amorphous SiO2 with 4.1 OH per nm², HfI4 adsorbed on a full inhibitor layer of acetic acid (bound by AcOH + OH* → C2H3O2* + H2O; 3.4 per nm²), 1.45 nm² cell by rev-vdW-DF2//r2SCAN+rVV10 (remark: not checked against measurements; one patch of a glass that a learned potential made; the slab has a lower form) -> molecular adsorption energy, E(surface + molecule) − E(surface) − E(molecule) -1.22 eV
bare W(110) surface, Mo(C6H6)2 adsorbed on a full inhibitor layer of (dimethylamino)trimethylsilane (bound by SiMe3(NMe2) → SiC5H14N* + ½ H2; 2.0 per nm²), less one molecule per cell,, A = 1.48 nm² per cell by rev-vdW-DF2//r2SCAN+rVV10 (remark: not checked against measurements; a structure isn't fully relaxed) -> molecular adsorption energy, E(surface + molecule) − E(surface) − E(molecule) -2.99 eV
amorphous Si3N4 film surface with NH2 and NH site densities of 4.3 and 4.3 nm⁻², respectively, MoCl5 adsorbed on a full inhibitor layer of benzenethiol (bound by PhSH + NH2* → C6H5S* + NH3; 3.4 per nm²), A = 1.16 nm² per cell by rev-vdW-DF2//r2SCAN+rVV10 (remark: not checked against measurements; one patch of a glass that a learned potential made; the slab has a lower form) -> molecular adsorption energy, E(surface + molecule) − E(surface) − E(molecule) -0.54 eV
a-HfO2 slab with 6.7 surface OH per nm², H2O adsorbed on a full inhibitor layer of butylamine (bound by BuNH2 + OH* → C4H10N* + H2O; 4.2 per nm²), A = 1.19 nm² per cell by optB88-vdW//r2SCAN+rVV10 (remark: r2SCAN+rVV10 missed its lab check on layers' densities and losses; one patch of a glass that a learned potential made) -> molecular adsorption energy, E(surface + molecule) − E(surface) − E(molecule) -0.79 eV
a-Al2O3 slab with 7.2 surface OH per nm², MoOF4 adsorbed on a full inhibitor layer of acetylacetone (enol) (bound by Hacac + OH* → C5H7O2* + H2O; 3.6 per nm²), less one molecule per cell,, A = 1.11 nm² per cell by optB88-vdW//r2SCAN+rVV10 (remark: not checked against measurements; one patch of a glass that a learned potential made; the slab has a lower form) -> molecular adsorption energy, E(surface + molecule) − E(surface) − E(molecule) -1.23 eV
bare Ru(0001) surface, RuO4 adsorbed on a full inhibitor layer of iodoethane (bound by EtI → C2H4* + I* + ½ H2; 2.5 per nm²), less one molecule per cell,, A = 1.57 nm² per cell by optB88-vdW//r2SCAN+rVV10 (remark: not checked against measurements) -> molecular adsorption energy, E(surface + molecule) − E(surface) − E(molecule) -4.21 eV
bare Cu(111), tricarbonyl(2,3-dimethylbutadiene)ruthenium adsorbed on a full inhibitor layer of butylphosphonic acid (bound by BuPO3H2 → PC4H10O3* + ½ H2; 5.4 per nm²), 1.48 nm² cell by r2SCAN+rVV10 (remark: not checked against measurements) -> molecular adsorption energy, E(surface + molecule) − E(surface) − E(molecule) -0.43 eV
clean (100)-oriented TiN surface, HfCl4 adsorbed on a full inhibitor layer of aniline (bound by aniline → C6H6N* + ½ H2; 4.5 per nm²), less one molecule per cell,, A = 1.78 nm² per cell by rev-vdW-DF2//r2SCAN+rVV10 (remark: not checked against measurements) -> molecular adsorption energy, E(surface + molecule) − E(surface) − E(molecule) -0.53 eV